First-principles data

At the ωB97M-V//ωB97X-D3(BJ) level, the gas-phase dissociation Ta(NtBu)H2 → TaH2 + NtBu (remark: not checked against measurements; a ground state's spin is unsure) shows a BDE at 0 K of 6.30 eV. According to rev-vdW-DF2, Rh_Al in CuAl2(001) (θ phase, Al termination, depth 4.7 Å) has a Rh height above the topmost atoms of the clean surface of -4.79 Å, a shift of Rh from its lattice site of 0.34 Å, a nearest Rh–Al separation of 2.45 Å, a nearest Rh–Cu separation of 2.71 Å, a Bader net atomic charge Q(Rh) of -1.46 e and a largest atomic displacement in the host lattice of 0.28 Å. At the ωB97M-V/SMD//B3LYP-D4 level, the aqueous oxidation of the Si-Si bond of SiH(SiH3)2-SiH3 (a cluster model of silicon) by peracetic acid with HF (3 extra explicit H2O, preassociated etchant at 1 mol/L, concerted oxidation) (remark: this method missed its lab check) shows a gas-phase electronic energy component of the Gibbs free energy of activation at 25 °C of 89.7 kJ mol⁻¹, an implicit solvation term in ΔG‡ (25 °C) of -20.6 kJ mol⁻¹, a contribution of the zero-point energy change to the free energy of activation at 25 °C of 0.1 kJ mol⁻¹, a thermal enthalpy contribution to the Gibbs free energy of activation at 25 °C of 1.7 kJ mol⁻¹ and an entropic contribution (−TΔS‡) to the Gibbs free energy of activation at 25 °C of 48.2 kJ mol⁻¹. According to PBE0-D3(BJ)//ωB97X-D3(BJ), gaseous AsHF (name: fluorohydridoarsenic) (remark: not checked against measurements) has a VIE of 9.41 eV, an adiabatic ionisation potential (AIP) of 9.33 eV, a vertical electron affinity (VEA) of 1.04 eV, an adiabatic electron affinity EA_ad of 1.15 eV and an anion VDE of 1.23 eV. According to optB88-vdW//r²SCAN+rVV10, the reaction [C2H3O2]* + Ru(chd)(CO)3 → [C2H3O2]Ru(chd)(CO)2* + CO (Ru(chd)(CO)3 = tricarbonyl(1,3-cyclohexadiene)ruthenium) at a full inhibitor layer of acetic acid (bound by AcOH → C2H3O2* + ½ H2; 7.6 per nm²), less one molecule per cell, on clean Ru(0001) (1.57 nm² supercell) (remark: not checked against measurements) has a final-state energy with products adsorbed, relative to reactants at infinite separation of 1.16 eV and an overall reaction energy, separated reactants to separated products of 1.36 eV. According to ωB97M(2) with measured sublimation enthalpies and rev-vdW-DF2's formation energy of the solid, the reaction Co(CO)4(g) + SiH3CH3(g) → CoSi(s) + 4 CO(g) + 3/2 H2(g) + CH3(g) (remark: the same calculation in ωB97M-V missed its lab check) has an enthalpy change of the reaction at 298 K of 3.72 eV. According to PBEsol on rescaled r²SCAN geometries, the F-O pair (F off-centre on a vacant Al site and interstitial O) in Al in Fm-3m (108-site supercell, 2.66 Å apart, sharing 1 host neighbour, F beside 3 Al, O beside 4 Al) (remark: not checked against measurements; takes r2SCAN's k-mesh correction, which is too large for this functional; may include binding to the vacancy beside F; the interaction reaches far, so further shells and periodic images may matter) has an E_bind (> 0 attractive, < 0 repulsive) of 0.237 eV. According to r2SCAN, a Ga atom (bonded to 4 O; 3.52 Å from the defect) at interstitial H (charge -1; as H on metal; nearest metals Zn at 1.7 Å, In at 2.0 Å, Ga at 2.4 Å, Zn at 3.0 Å and Ga at 3.1 Å) in melt-quenched amorphous InGaZnO4 (quench rate 3 K/ps) (remark: such values missed their lab check; a learned potential made the glass; usually not the lowest form at this charge) has a gallium-71 quadrupolar coupling C_Q of 15.8 MHz and an electric-field-gradient (EFG) asymmetry η of 0.25. At the TASK level, a stack of HfO2/SiO2 on Si0.5Ge0.5(001) strained to Si (interface 3, the second interface of SiO2 with HfO2) (remark: one small model of the interface; the alloy is an ordered stand-in; the same calculation in HSE06 missed its lab check) shows a ΔEV, EV(a-SiO2) − EV(a-HfO2) of -0.65 eV and a conduction band offset, EC(a-HfO2) − EC(a-SiO2) of -2.53 eV. According to LAK on r²SCAN geometries, an O atom (bonded to 4 Zn; 3.12 Å from the defect) at interstitial H (charge -1; as H on metal; nearest metals Zn at 1.7 Å, Zn at 1.8 Å, Zn at 2.4 Å, Zn at 2.6 Å and Zn at 2.6 Å) in amorphous In-Ga-Zn oxide (In:Ga:Zn = 1:1:4) (remark: such values missed their lab check; a learned potential made the glass; usually not the lowest form at this charge) has an electric quadrupole coupling constant C_Q of the O-17 nucleus of -1.88 MHz. At the r²SCAN+rVV10 on rescaled PBEsol geometries level, the (5 -1 1)-oriented surface of iridium in #225 (miscut from (100), without reconstruction) (remark: not checked against measurements) shows a work function φ of 5.48 eV. According to binary-encounter-Bethe (BEB) theory on Hartree-Fock orbitals with an ωB97M-V threshold, gaseous Cu(OtBu) (name: (tert-butoxo)copper) (remark: not checked against measurements; Hartree-Fock's electronic state may differ from DFT's) has a total ionization cross section at an incident electron energy of 70 eV of 15.2 Å², a total ionization cross section at an incident electron energy of 100 eV of 15.4 Å², a total ionization cross section at an incident electron energy of 200 eV of 13.2 Å², a total ionization cross section at an incident electron energy of 500 eV of 8.45 Å² and a total ionization cross section at an incident electron energy of 1000 eV of 5.33 Å². At the DD-r²SCAN level, a vacancy–fluorine defect pair (V_Si–F_C) in 4H-silicon carbide in #186 (energetically preferred configuration in each charge state) (remark: not checked against measurements) shows a lowest of the three principal elastic dipole components, charge -1, Fermi level pinned to the VBM (positive = lattice dilation) of 3.8 eV, an intermediate principal value of the elastic dipole tensor (positive = expansive) for charge state -1, Fermi level at the VBM of 4.1 eV and a P_max(q = -1, EF = E_VBM), largest eigenvalue of the elastic dipole tensor (positive = expansion) of 10.8 eV. According to ωB97M-V/C-PCM//B3LYP-D4, hydrolysis of the Si-O bond in SiF3-OB(OH)2 (a borosilicate glass cluster model) by water in aqueous solution (model with 3 extra explicit waters, reacting associatively in pure water) (remark: this method missed its lab check; the change with temperature is unreliable) has a log10(k_Eyring/s⁻¹) per bond at 80 °C in pure water of 6.6 and a log10(k_Eyring/s⁻¹) per bond at 160 °C in pure water of 6.4. At the ωB97M-V//ωB97X-D3(BJ) level, the gas-phase dissociative electron attachment e⁻ + dioxane → C4H7O2 (SMILES [CH]1COCCO1) + H⁻ (parent molecule: 1,4-dioxane) (remark: not checked against measurements) shows a reaction threshold energy from thermochemistry at 0 K of 3.32 eV. According to harmonic transition-state theory on RPBE//rev-vdW-DF2, the reaction Ta(N(CH3)2)* → Ta(CH3NCH2)* + H* on N-terminated ε-TaN(10-11) (remark: the barrier may be too low, as DFT didn't follow the whole path) has a log10(kf/s⁻¹) at 200 °C of 6.9, a log10(kf/s⁻¹) at 300 °C of 7.9, a log10(kf/s⁻¹) at 400 °C of 8.6 and a log10 of the site-normalized backward rate constant in s⁻¹ at unit coverages, 300 °C of 1.6.